compound & functional & result \\
\hline
CuGaTe$_{2}$ (110) grown on Si$_{2}$CN$_{4}$ (100) & r²SCAN+rVV10 & ideal work of separation 0.81 J/m^2; shortest interatomic distance across the interface 1.91 Å; interface dipole -0.71 eV \\
Ag (001)/CrB-structured NbB (111) & r²SCAN+rVV10 & ideal work of separation 2.60 J/m^2; work of adhesion (capped at twice the metal surface energy) 2.59 J/m^2; θ$_{c}$ 0 degrees; interface distance d$_{int}$ 2.02 Å \\